a single Pb adatom on freestanding graphene with a trivacancy (V3) (at the transition state for crossing the sheet) was studied in r2SCAN+rVV10, where its distance from the sheet's mid-plane equals 0.51 Å, its QTAIM charge of Pb equals 1.19 e, its Hirshfeld moment on Pb equals 0.11 μB, its total magnetization equals 0 μB, its shortest Pb-C distance equals 2.12 Å and its sheet distortion energy (E_dist) equals 3.08 eV.
one He atom on free-standing graphene with a six-atom hole (one ring) whose 6 rim atoms each carry one H (at its physisorption site) was studied in r2SCAN+rVV10, where its distance from the midplane of the sheet equals 2.15 Å, its lateral distance d_lat to the centre of the defect equals 0.03 Å, its QTAIM charge of He equals 0.00 e, its minimum interatomic distance d_min between guest helium and the sheet's hydrogen equals 2.80 Å, its largest shift in position of a sheet atom equals 0.01 Å and its total spin moment Ms equals 0.00 μB.